Simulation summary

When the reaction Ru(CH2CHCH2)2(cod)* → Ru(CH2CHCH2)(cod)* + CH2CHCH2* on Ru(0001) precovered with 1.9 CH2CHCH2 per nm² (1.59 nm² cell, cod: 1,5-cyclooctadiene) is calculated with harmonic transition-state theory on r2SCAN+rVV10//rev-vdW-DF2 (remark: the same calculation in rev-vdW-DF2 missed its lab check on clean surfaces' barriers; the path may rise further; a lower path may have been missed; only an estimate, as no saddle converged; may be too fast, as any rise to the separated fragments isn't counted), the log10 of the forward rate constant in s⁻¹ (200 °C) is 10.5, the log10 of the forward rate constant in s⁻¹ (300 °C) is 11.0 and the log10 of the forward rate constant in s⁻¹ (400 °C) is 11.3.
We ran harmonic transition-state theory on rev-vdW-DF2 on the reaction cyclo[C(CH2CH3)(SiCl2)CHCHCHCH]* → (EtCp)* + SiCl2* on Co/Si-terminated CoSi2(110) (remark: this method missed its lab check on barriers) and found that its log10 of the forward rate constant in s⁻¹ (200 °C) is 6.2, its log10 of the forward rate constant in s⁻¹ (300 °C) is 7.6, its log10 of the forward rate constant in s⁻¹ (400 °C) is 8.5 and its log10 of the backward rate constant in s⁻¹ (300 °C, per site at unit coverages) is 6.2.